First-principles data

Formula; Symmetry; Case; Theory; Remark; Result
cubic Mo3Si; Pm-3n; Al incorporated on the Si sublattice (AlSi); r2SCAN meta-GGA; not checked against measurements; "ΔEf relative to the most stable Al site (Mo-rich limit set by E_f = 0 for a native defect) 0.00 eV; ΔEf relative to the most stable Al site (Si-rich limit set by E_f = 0 for a native defect) 0.73 eV; relative formation energy of Al (most stable site = 0) at chemical potentials midway between the two limits 0.00 eV"
aqueous cleavage of the Si-N bond of Si(NH2)3-NH2 (a cluster model of silicon nitride) by water (helped by acetic acid); -; extra explicit waters: 3, etchant: 1 M, mechanism: associative; PBE0-D3(BJ)/SMD//B3LYP-D4; "this method missed its lab check; ωB97M-V's Si-N barriers are far below those from measured etch rates"; "activation free energy at 25 °C (largest rise from the reactants or any earlier minimum) 38.6 kJ mol⁻¹; decadic logarithm of the Eyring–Polanyi rate per bond in s⁻¹ at 25 °C with etchant at 1 mol dm⁻³ 6.0"
single zirconium atom on free-standing graphene with a divacancy whose 4 rim carbons each carry one H; -; -; HSE06+rVV10 on r2SCAN+rVV10 geometries; "not checked against measurements; leaving the opening costs more; a lower state that displaces an atom of the sheet isn't counted"; through-sheet diffusion barrier from the deepest site 1.64 eV
Si–Ge bond oxidation in Si(GeH3)(OH)2-GeH3 (SiGe cluster model) by aqueous H2SO5; -; 3 additional explicit water molecules, 1 M preassociated etchant, single-step oxidation; r2SCAN-D4/SMD//B3LYP-D4; "this method missed its lab check; a structure keeps a stray imaginary mode; ωB97M-V's barriers for Ge and SiGe are far above those from measured etch rates"; "activation free energy at 25 °C (largest rise from the reactants or any earlier minimum) 48.2 kJ mol⁻¹; log10(k_Eyring/s⁻¹) per bond at 25 °C with 1 mol/L pre-associated etchant 4.3"
ZrCl4/Al(111), clean surface; -; associative (non-dissociative) adsorption at 0.91 nm⁻²; vdW-DF2; -; shortest Zr-Al bond length between adsorbate and surface 2.97 angstrom
half-monolayer (2×1) phase of O in triply coordinated sites on Mo(110); -; "surface Mo atom (bonded to 2 O and 10 Mo, and to Cl of the adsorbate; 1.2 Å below the adsorbate-free surface's top heavy atom; one of 2 alike) beside reacted HfCl4 (split into Cl3Hf (on Mo and O) and Cl (on Mo)), surface coverage 0.89 nm⁻²"; r2SCAN+rVV10; other products may be lower; "shortest Mo–O bond 1.99 angstrom; max. Mo-O bond distance 2.08 angstrom; Mo-Mo bond length (min) 2.56 angstrom; longest Mo-Mo bond distance 3.19 angstrom; r(Mo_surf–Cl_ads) 2.89 angstrom"
γ-InSe; -; F interstitial (F_i); r2SCAN+rVV10 with HSE06 band edges + a hydrogenic model with r2SCAN's band mass; a lower state may be missing; "ε(0/-) − Ev 0.04 eV; Ec − ε(0/-) 1.11 eV"
wurtzite-structure GaN containing 25 at.% calcium and 12.5 at.% tantalum relative to total cations; -; zero external stress, single Ga30Ca12Ta6N48 SQS cell, concerted ferroelectric switching via layered hexagonal geometry; r2SCAN meta-GGA; not checked against measurements; "energy barrier for polarization reversal 230.4 meV per formula unit; energy of the polarization-reversed state with respect to the starting state, for a fixed dopant arrangement 13.6 meV per formula unit; half the switched polarization along c 116.7 μC/cm2"
Mn in place of Ti paired with a vacancy of O at the 180° domain wall on (100) in tetragonal PbTiO3; -; with a and b clamped to SrTiO3, charge 0, defect at (0.5, 0.5, 0.5) and (0.5, 0.5, 0) of the non-polar parent's cell, one defect per 65 Å² of wall; r2SCAN+rVV10; "not checked against measurements; the defect partly reverses its neighbours; the wall slides freely from some places; the wall is held partway through a step, so it depends on the defects' spacing"; trapping energy of the defect at the domain wall, positive if attractive 0.051 eV
gas-phase reaction GeH2F2 → GeH2F + F; -; -; a collision-limit estimate on ωB97M-V//PBE0-D3(BJ); not checked against measurements; "log10 k∞ (s⁻¹), upper bound, 200 °C -41.4; log10 k∞ (s⁻¹), upper bound, 300 °C -31.1; log10 k∞ (s⁻¹), upper bound, 400 °C -23.9"
reaction [Ru(H2O)6]³⁺ + C7H5O2⁻ ⇌ [Ru(C7H5O2)(H2O)5]²⁺ + H2O in aqueous solution; -; ligand, in any protonation state: benzoate; r2SCAN-D4/SMD//B3LYP-D4 with no outer waters; "the same calculation in ωB97M-V/SMD missed its lab check; the method's mean absolute error on like measurements is 8.8 log units"; log10 of the stability constant at 25 °C 17.8
gas-phase reaction NbI5 → NbI4 + I; -; -; optB88-vdW//PBE0-D3(BJ); not checked against measurements; molar reaction enthalpy at 298 K 162.9 kJ mol⁻¹